zinc-blende indium(III) phosphide, sodium interstitial (Na_i), charge state +1 by hybrid DFT (HSE06) => direction-independent on-site spring constant k of sodium 5.7 eV/Å²